Calculated properties

Sn<sub>2</sub>Co<sub>4</sub>FeHf (space group R-3m, #166) by r2SCAN → calculated electronic band gap 0.00 eV
CaFeF6 (space group P-1) by r²SCAN+U → calculated electronic band gap 0.67 eV
AlCrSi<sub>2</sub> (space group P4<sub>2</sub>/mnm, #136) by r2SCAN → calculated electronic band gap 0.20 eV
TlRb<sub>2</sub>AsI<sub>6</sub> (space group Fm-3m, #225) by HSE06 → calculated electronic band gap 1.14 eV